Simulation summary

When wurtz-stannite Cu2MnSiS4 is calculated with r2SCAN and PBEsol+U, the strongest infrared line is 490 cm-1, the strongest infrared line's intensity is 527 km/mol, the total infrared intensity is 2216 km/mol and the highest polar longitudinal frequency is 533 cm-1.